Computed values

According to r2SCAN+rVV10, CsP$_2$PdRb in Cmcm, #63 (element: Rb) has a lowest frequency by r2SCAN with dispersion forces among the optical phonons at the zone's centre and the waves that double the cell of 24 cm⁻¹.
According to r2SCAN+rVV10, CsNaTe in P4/nmm, #129 (element: Na) has a lowest frequency by r2SCAN with dispersion forces among the optical phonons at the zone's centre and the waves that double the cell of 15 cm⁻¹.
According to r2SCAN+rVV10, Cs2K2ZnP2 in R-3m (element: K) has a lowest frequency by r2SCAN with dispersion forces among the optical phonons at the zone's centre and the waves that double the cell of 24 cm⁻¹.
At the r2SCAN+rVV10 level, Ag$_3$Rb$_3$Sb$_6$Sn$_{14}$ in Pm$\bar{3}$, #200 (element: Rb) shows a lowest frequency by r2SCAN with dispersion forces among the optical phonons at the zone's centre and the waves that double the cell of 22 cm⁻¹.